Computed values

Au4InSn2Bi (I4/mmm)
functional: r2SCAN
bulk modulus B: 79 GPa

Ni₈Pt₂Si (C2/m)
functional: r2SCAN
relative change in magnetic moment per unit volumetric strain, (dM/M)/(dV/V): 1.62
B: 228 GPa